DFT results

monoclinic KB₃O₅ (space group P2₁/c, No. 14)
functional: r2SCAN0
computed Eg^dir: 8.09 eV